{"compound": "Lu3Ag2Al", "space_group": "P-3m1", "method": "PET-OMAD-S (machine-learned potential)", "remark": "without LO-TO splitting", "highest phonon wavenumber at q = 0 (without LO–TO splitting) [1/cm]": 236}
{"compound": "blue gold (AuIn2)", "system": "uniaxial [111] strain of +1.6%", "method": "PBEsol+SOC", "lowest optical-branch frequency at the BZ center (negative for an imaginary mode) [1/cm]": 116.9}
{"compound": "AlBHfTi2", "space_group": "P4/mmm, no. 123", "method": "r²SCAN", "mean atomic volume [Å³/atom]": 16.5}
{"compound": "AlAs2BiIn2", "space_group": "Imm2, no. 44", "method": "rVV10", "mean atomic volume [Å³/atom]": 31.3}
{"compound": "rock-salt CdS", "space_group": "Fm-3m", "system": "-0.5% biaxial strain in the (110) plane", "method": "r²SCAN", "elastic strain energy [meV per atom]": 0.456, "mean in-plane stress σ∥ (positive = tensile) [GPa]": -0.720}
{"compound": "Mg2O6Sn3Zn", "space_group": "Fmm2, no. 42", "method": "HSE06", "calculated band gap [eV]": 2.71}
{"compound": "Co2SiZn2", "space_group": "P-3m1, no. 164", "method": "r²SCAN", "electronic density of states near the Fermi level (within about 0.2 eV) [states/eV per atom]": 0.527, "Drude plasma energy ħω_p averaged over directions [eV]": 4.650, "ab-plane unscreened plasma frequency [eV]": 5.242, "free-carrier plasma energy in the c direction [eV]": 3.147, "directionally averaged resistivity–mean free path product [10⁻¹⁶ Ω m²]": 12.34, "(ρλ)_ab [10⁻¹⁶ Ω m²]": 10.04}
{"compound": "PdTe5", "space_group": "P-1", "method": "BEEF-vdW", "mean atomic volume [Å³/atom]": 30.3}
{"compound": "Cd2PbRb2Se4", "space_group": "C2/m, no. 12", "system": "+3% strain along the [010] axis, no transverse cell relaxation", "method": "GGA-PBEsol", "lowest optical-branch frequency at the BZ center (negative for an imaginary mode) [1/cm]": 34.45, "average high-frequency dielectric constant": 6.466, "long-wavelength refractive index n∞ averaged over polarisation directions": 2.543}
{"compound": "elpasolite Cs2F6InK", "method": "GGA-PBEsol", "calculated lowest direct bandgap [eV]": 5.681}
{"compound": "CdSe2TeZn2", "space_group": "Cmc2_1, no. 36", "method": "GGA-PBEsol", "remark": "doubtful", "average high-frequency dielectric constant": 7.984, "Tr(κL)/3 at 300 K [W/(m·K)]": 5.371, "orientation-averaged phonon thermal conductivity at 300 K for isotopically pure material [W/(m·K)]": 5.468, "long-wavelength refractive index n∞ averaged over polarisation directions": 2.826}
{"compound": "Cr2Pt4NiPd", "space_group": "I4/mmm", "method": "HSE03", "electronic density of states near the Fermi level (within about 0.4 eV) [states/eV per atom]": 0.606, "spin polarization near the Fermi level [%]": 19.27, "largest on-site spin moment [Bohr magnetons]": 3.476, "enthalpy of mixing ΔH_mix from the P4/mmm end members CrPt2Ni and CrPt2Pd [meV per atom]": -9.083}
{"compound": "AgCdCuSc", "space_group": "F-43m, no. 216", "method": "SevenNet-l3i5 (machine-learned potential)", "mean atomic volume [Å³/atom]": 18.0}
{"compound": "AlGa2N4Sc", "space_group": "P3m1, no. 156", "system": "-4.5% isotropic strain within the (0001) plane", "method": "GGA-PBEsol", "mean atomic volume [Å³/atom]": 11.1}
{"compound": "ordered InSe0.75S0.25", "space_group": "R3m, no. 160", "system": "uniaxial [11-20] strain of +0.5%", "method": "r2SCAN+D3(BJ)", "lowest optical-branch frequency at the BZ center (negative for an imaginary mode) [1/cm]": 18.21}
{"compound": "FNa3Te", "space_group": "Pm-3m, no. 221", "system": "-0.8% isotropic strain within the (001) plane", "method": "r2SCAN+D3(BJ)", "mean atomic volume [Å³/atom]": 19.6}
{"compound": "TaW2", "space_group": "Fd-3m, no. 227", "method": "r²SCAN", "electron-phonon interaction constant lambda": 0.909, "electron MFP at 300 K [nm]": 2.915}
{"compound": "CuTi", "space_group": "Pmma, no. 51", "lab value": "Cu0.5Ti0.5 (alloy, amorphous): Debye temperature = 326 K (calorimetric, melt-spun ribbon, from low-temperature T^3 term, pulse calorimetry); CuTi (amorphous): Poisson's ratio = 0.36 (293 K)", "method": "GGA-PBEsol", "remark": "doubtful: it relaxed to a cell whose proportions differ from the given one's by over 8%", "polycrystalline Poisson's ratio ν (Hill average)": 0.347, "aggregate compressional wave velocity VP [km/s]": 5.511, "transverse acoustic velocity vT in polycrystalline form [km/s]": 2.666, "Debye temperature ΘD from the average sound velocity [K]": 373.1}
{"compound": "AlOY3", "space_group": "Pm-3m, no. 221", "method": "r²SCAN", "mean atomic volume [Å³/atom]": 21.0}
{"compound": "BaMgO2", "space_group": "P4/nmm", "system": "at 4 GPa", "method": "r²SCAN", "calculated band gap [eV]": 3.23}
{"compound": "ordered Ti0.25Hf0.25Zr0.5", "space_group": "P4/mmm, no. 123", "method": "PBEsol+DMFT", "largest long-lived d-shell local moment in the paramagnetic state [Bohr magnetons]": 0.288, "largest instantaneous d-shell moment m_inst [Bohr magnetons]": 1.653, "quasiparticle mass renormalization": 1.096}
{"compound": "HgPbSeTe", "space_group": "Pmm2, no. 25", "method": "PET-OMat-S (machine-learned potential)", "enthalpy of mixing ΔH_mix from the P-4m2 end members HgPbSe2 and HgPbTe2 [meV per atom]": -1.595}
{"compound": "GeRb2SeTe", "space_group": "P2_1/m, no. 11", "method": "GGA-PBEsol", "remark": "doubtful", "average high-frequency dielectric constant": 6.308, "long-wavelength refractive index n∞ averaged over polarisation directions": 2.511}
{"compound": "Cu4Pd", "space_group": "I4/m, no. 87", "system": "uniaxial [001] strain of +0.75%", "method": "MACE-MPA-0 (machine-learned potential)", "lowest optical-branch frequency at the BZ center (negative for an imaginary mode) [1/cm]": 130.0}